Au2 Cd1 Pb1 S2 Se2 (Fmm2) (in the Ag2CdPbS2Se2 lattice) was studied in r2SCAN+D3(BJ), where its density of states within about 0.2 eV of the Fermi level equals 0.387 states/eV per atom.
Ba1 I1 Pt1 Sr1 (P21/m) was studied in GGA-PBEsol, where its density of states within about 0.2 eV of the Fermi level equals 0.388 states/eV per atom.
Within r2SCAN meta-GGA, Mo3 Ta1 W2 (P2/m) is found to have a density of states within about 0.2 eV of the Fermi level of 0.386 states/eV per atom, a Drude plasma energy (mean over directions) of 7.144 eV and a resistivity times mean free path, ρλ (mean over directions) of 8.774 10⁻¹⁶ Ω m².
Ag2 Y1 Zn2 (I4/mmm) was studied in DFT-LDA, where its density of states within about 0.2 eV of the Fermi level equals 0.536 states/eV per atom.
Within WC, BaMgAl3 (I-4m2) (on the lattice of BaMgGa3) is found to have a density of states within about 0.2 eV of the Fermi level of 0.366 states/eV per atom.
Within r2SCAN meta-GGA, Zr2Nb2VN5 (P3m1) (on the lattice of Ta2Nb2VN5) is found to have a density of states within about 0.2 eV of the Fermi level of 0.323 states/eV per atom.
Cr1 Mo1 W2 (Fm-3m) (in the V2MoCr lattice) was studied in LAK, where its density of states within about 0.2 eV of the Fermi level equals 0.338 states/eV per atom, its mean Fermi velocity equals 5.443 10⁵ m/s, its spin polarisation near the Fermi level equals -9.91 % and its largest spin moment on one atom equals 0.666 μB.
Cu2 P2 Y1 (P-3m1) was studied in LDA+SOC, where its density of states within about 0.2 eV of the Fermi level equals 0.469 states/eV per atom.
Au4 Mg3 Sn1 (Im-3m) was studied in rev-vdW-DF2, where its density of states within about 0.2 eV of the Fermi level equals 0.305 states/eV per atom.
Within DFT-LDA, Ge2 Ni2 Pd1 V1 (P4mm) (at 10 GPa) is found to have a density of states within about 0.2 eV of the Fermi level of 0.868 states/eV per atom.
Within DFT-LDA, O4 W1 Y1 (Cmmm) is found to have a density of states within about 0.2 eV of the Fermi level of 0.444 states/eV per atom.
Br2 I2 O1 Te1 (C2/m) (in the WOBr2I2 lattice) was studied in rVV10, where its density of states within about 0.2 eV of the Fermi level equals 0.991 states/eV per atom.
La2 Pd2 Sn1 (Immm) was studied in BEEF-vdW, where its density of states within about 0.2 eV of the Fermi level equals 0.423 states/eV per atom.
Co3 Fe2 Mn1 (P4/mmm) was studied in BLYP, where its density of states within about 0.2 eV of the Fermi level equals 0.479 states/eV per atom, its spin polarisation near the Fermi level equals -12.00 % and its largest spin moment on one atom equals 3.161 μB.
HfZrNbN2 (R3m) was studied in r2SCAN meta-GGA, where its density of states within about 0.2 eV of the Fermi level equals 0.350 states/eV per atom, its Drude plasma energy (mean over directions) equals 4.940 eV, its Drude plasma energy (in the basal plane) equals 4.047 eV, its Drude plasma energy (along c) equals 6.362 eV, its resistivity times mean free path, ρλ (mean over directions) equals 12.91 10⁻¹⁶ Ω m² and its resistivity times mean free path, ρλ (in the basal plane) equals 18.32 10⁻¹⁶ Ω m².
Within HSE06 hybrid DFT, Cu2 Pb1 Sb2 Sr1 (P-3m1) is found to have a density of states within about 0.2 eV of the Fermi level of 0.080 states/eV per atom, a shear modulus (Hill average) of 30.97 GPa, a Young's modulus (Hill average) of 77.73 GPa, an elastic constant C11 of 112.8 GPa, an elastic constant C12 of 41.57 GPa and an elastic constant C13 of 31.66 GPa.